Compound; Space group; Case; Theory; Remark; Result
C interstitial at the Σ27 boundary joining (1 -4 1) and (-11 -4 5) planes of two bcc W grains, asymmetric, misorientation 35.4°; -; MLFF-screened site, rank 55 out of 77 counting from the most stable, areal solute concentration 0.78 atoms/nm²; PBEsol + Landauer transport; "the same calculation in r2SCAN missed its lab check on pure metals' clean boundaries; may depend on the cell's size"; "impurity-induced excess boundary resistance (resistance × area) 0.061 fΩ m²; AR 1.43 fΩ m²; average electron reflection coefficient, incident from the (1 -4 1) grain 57.6 %; average electron reflection coefficient, incident from the (-11 -4 5) grain 56.8 %; G/A (Landauer) 0.4015 ×10¹⁵ S/m²"
orthorhombic Pd2In; Pnma; -; GGA-PBEsol; not checked against measurements; "squared Drude plasma frequency (ħω_p)² along a 11.5 eV²; squared Drude plasma frequency (ħω_p)² along b 25.7 eV²; c-axis Drude plasma energy squared 39.5 eV²"